[r2SCAN+rVV10] BaNb4O6(001) [P4/mmm] grown on MgAg(100) [Pm-3m]: work of separation = 1.25 J/m², shortest distance across = 2.10 Å, contact potential = -0.46 eV
[r2SCAN+rVV10] RuAl(110) on LaScO3(100) (orthorhombic perovskite structure) (remark: this method failed a lab check: a work of adhesion's change between two substrates): work of separation = 1.44 J/m², work of adhesion (at most twice the metal's surface energy) = 1.44 J/m², contact angle = 118 degrees
[r2SCAN+rVV10] Pm-3m NbIr3(100) on Pnma Ca2Si(001) (remark: this method failed a lab check: work of separation): work of separation = 3.66 J/m²
[r2SCAN+rVV10] YSi2(10-10) [P6/mmm] grown on CoAsS(010) [Pca21] (remark: this method failed a lab check: work of separation): work of separation = 1.68 J/m²
[r2SCAN+rVV10] P6/mmm YSi2(10-10) on Pa-3 RuS2(100) (remark: this method failed a lab check: work of separation): work of separation = 2.34 J/m²
[r2SCAN+rVV10] CdSnAs2(110) [I-42d] grown on CdZnTe2(112) [P-4m2] [zincblende (110)], coincidence cell 2: work of separation = 0.99 J/m², shortest distance across = 2.42 Å, interface dipole = -0.03 eV
[r2SCAN+rVV10] PdCoO2(0001) [R-3m] grown on RuSi(100) [P213] (remark: this method failed a lab check: work of separation): work of separation = 4.69 J/m²
[r2SCAN+rVV10] P-421m BaSe3(001) on I41/amd In2S3(001): work of separation = 0.33 J/m², shortest distance across = 2.79 Å, interface dipole = -0.44 eV
[r2SCAN+rVV10] CuPd(110) on a NiSi(011) substrate (remark: this method failed its lab check): work of separation = 3.62 J/m², work of adhesion (at most twice the metal's surface energy) = 3.62 J/m², contact angle = 31 degrees
[r2SCAN+rVV10] Ag(111) on a RuO2(101) substrate: work of separation = 1.31 J/m², work of adhesion (at most twice the metal's surface energy) = 1.31 J/m², contact angle = 87 degrees, spacing = 1.94 Å
[r2SCAN+rVV10] Ir(100) [Fm-3m] grown on Sr2ZnN2(001) [I4/mmm] (remark: this method failed a lab check: work of separation): work of separation = 1.51 J/m²
[r2SCAN+rVV10] Pd(001) on a TiN(110) substrate: work of separation = 3.47 J/m², work of adhesion (at most twice the metal's surface energy) = 3.47 J/m², contact angle = 49 degrees, spacing = 2.01 Å
[r2SCAN+rVV10] Ag(111) on a ScN(001) substrate (remark: this method failed its lab check): work of separation = 1.03 J/m², work of adhesion (at most twice the metal's surface energy) = 1.03 J/m², contact angle = 100 degrees
[r2SCAN+rVV10] BAs(110) [F-43m] grown on SrCaGe(001) [Pnma]: work of separation = 0.92 J/m², shortest distance across = 2.53 Å, interface dipole = 2.39 eV
[r2SCAN+rVV10] MgSc2S4(100) [Fd-3m] grown on TeO2(100) [P41212]: work of separation = 1.18 J/m², shortest distance across = 1.96 Å, interface dipole = 1.58 eV
[r2SCAN+rVV10] Bi(0001) [R-3m] grown on Cr5B3(001) [I4/mcm]: work of separation = 2.41 J/m², shortest distance across = 2.61 Å, contact potential = -0.30 eV
[r2SCAN+rVV10] Cmcm BaPd(111) on Amm2 SrNb6O16(010) (remark: this method failed a lab check: work of separation): work of separation = 1.99 J/m²
[r2SCAN+rVV10] FeNi(100) [P4/mmm] grown on TaB2(10-11) [P6/mmm]: work of separation = 3.79 J/m², shortest distance across = 1.90 Å, contact potential = -0.03 eV
[r2SCAN+rVV10] Y2BiO2(001) [I4/mmm] grown on YPt2(100) [Fd-3m]: work of separation = 2.75 J/m², shortest distance across = 2.96 Å, contact potential = -0.33 eV
[r2SCAN+rVV10] P4/nmm Ba2OTe(001) on P213 ZrOS(100): work of separation = 0.96 J/m², shortest distance across = 2.61 Å, interface dipole = -0.59 eV
[r2SCAN+rVV10] As(0001) [R-3m] grown on CdCl2(0001) [R-3m] (remark: this method failed a lab check: work of separation): work of separation = 0.25 J/m²
[r2SCAN+rVV10] LiTaO3(11-20) [R3c] grown on LiNbO3(11-20) [R3c]: work of separation = 3.11 J/m², shortest distance across = 2.01 Å, interface dipole = 0.03 eV
[r2SCAN+rVV10] Li(110) on an YB-terminated YB2(11−21) substrate: work of separation = 1.89 J/m², work of adhesion (at most twice the metal's surface energy) = 1.10 J/m², contact angle = 0 degrees, spacing = 1.46 Å
[r2SCAN+rVV10] R-3c Al2O3(0001) on C2/c Y2SiO5(11-1): work of separation = 2.00 J/m², shortest distance across = 1.73 Å, interface dipole = 0.27 eV
[r2SCAN+rVV10] C2/m CuAl(001) on R-3c Zr3O(10-11): work of separation = 3.36 J/m², shortest distance across = 2.54 Å, contact potential = 1.61 eV
[r2SCAN+rVV10] ScGe(001) [Cmcm] grown on AlF3(01-12) [R-3c] (remark: this method failed a lab check: work of separation): work of separation = 0.94 J/m²
[r2SCAN+rVV10] F-43m GaN(100) on Imma SiB3(100): work of separation = 4.90 J/m², shortest distance across = 1.44 Å, interface dipole = 1.94 eV
[r2SCAN+rVV10] Al(001) on a NbN(001) substrate (remark: this method failed its lab check): work of separation = 1.67 J/m², work of adhesion (at most twice the metal's surface energy) = 1.67 J/m², contact angle = 67 degrees
[r2SCAN+rVV10] CsN3(112) [I4/mcm] grown on PbF4(001) [I4/mmm]: work of separation = 0.50 J/m², shortest distance across = 2.88 Å, interface dipole = -3.53 eV
[r2SCAN+rVV10] CuAl2(101) [I4/mcm] grown on HfO2(111) [P21/c] (remark: this method failed a lab check: work of separation): work of separation = 1.33 J/m²
[r2SCAN+rVV10] Y(0001) on a LaAlO3(10−10) substrate (remark: this method failed its lab check): work of separation = 1.76 J/m², work of adhesion (at most twice the metal's surface energy) = 1.76 J/m², contact angle = 63 degrees
[r2SCAN+rVV10] CaZnF4(001) [I41/a] grown on Sb2Te3(0001) [R-3m]: work of separation = 0.25 J/m², shortest distance across = 3.22 Å, interface dipole = 0.25 eV